Calculated properties

According to RPBE//r²SCAN+rVV10, the reaction H2O(g) → O(surface) + H2(g) on O/Ru(0001) with 5.3 O atoms nm⁻² adsorbed on the originally clean surface (0.76 nm² cell) (remark: r2SCAN+rVV10 missed its lab check) has a mean reaction energy (from zero up to this coverage) of -0.09 eV.
At the rev-vdW-DF2//r²SCAN+rVV10 level, the reaction OH(surface) + HBr(g) → Br(surface) + H2O(g) on hydroxylated bixbyite In2O3(111), with 3.4 bridging OH per nm², after replacing 3.4 OH per nm² by Br (1.78 nm² cell) (remark: not checked against measurements) shows a mean reaction energy (from zero up to this coverage) of -0.79 eV and a mean reaction energy (from 2.3 per nm² up to this coverage) of -0.38 eV.
At the r²SCAN+rVV10 level, the reaction O(surface) + 2 HF(g) → 2 F(surface) + H2O(g) on rearranged form of fluorinated rutile TiO2(110), with terminal F and bridging F, after replacing 1.7 O per nm² by 2 F each (1.15 nm² cell) (remark: not checked against measurements; a rebuilt layer, which a real surface needn't reach; sensitive to the slab's thickness) shows a mean reaction energy (from zero up to this coverage) of -1.12 eV and a mean reaction energy (from 0.9 per nm² up to this coverage) of -1.03 eV.
At the rev-vdW-DF2//r²SCAN+rVV10 level, the reaction 1/2 H2(g) → H(surface) on AlN(10-10) + 13.0 H/nm² (adsorbed on the bare surface) (0.93 nm² cell) (remark: not checked against measurements) shows a mean reaction energy (from zero up to this coverage) of -0.78 eV and a mean reaction energy (from 8.6 per nm² up to this coverage) of -0.69 eV.
According to r²SCAN+rVV10, the reaction NH3(g) → N(surface) + 3/2 H2(g) on initially bare Cu(110), after adsorbing 5.6 N per nm² (0.72 nm² cell) (remark: this method missed its lab check; a rebuilt layer, which a real surface needn't reach) has a mean reaction energy (from zero up to this coverage) of 1.39 eV.
According to RPBE//r²SCAN+rVV10, the reaction HCl(g) → HCl(surface, split or whole) on silanol-terminated alpha-quartz SiO2 (0001) surface (9.7 geminal OH/nm²) after a HCl uptake of 0.7 molecules/nm² (1.44 nm² cell) (remark: not checked against measurements) has a mean reaction energy (from zero up to this coverage) of -0.01 eV.
At the rev-vdW-DF2//r²SCAN+rVV10 level, the reaction H(surface) + 1/2 F2(g) → F(surface) + 1/2 H2(g) on 4H-SiC(0001), with one H on each top Si atom, after replacing 3.1 H per nm² by F (0.98 nm² cell) (remark: r2SCAN+rVV10 missed its lab check on metals; on the hexagonally stacked one of this polytype's two terraces) shows a mean reaction energy (from zero up to this coverage) of -3.99 eV.
According to rev-vdW-DF2//r²SCAN+rVV10, the reaction Cl(g) → Cl(surface) on NiAl(110) + 13.0 Cl/nm² (adsorbed on the bare surface) (0.92 nm² cell) (remark: r2SCAN+rVV10 missed its lab check; a rebuilt layer, which a real surface needn't reach) has a mean reaction energy (from zero up to this coverage) of -3.30 eV.